DFT results

formula; symmetry; functional; hole effective mass mh* harmonically averaged over directions [m0]
rhombohedral NaYSeTe; R3m; DFT (PBE); 0.389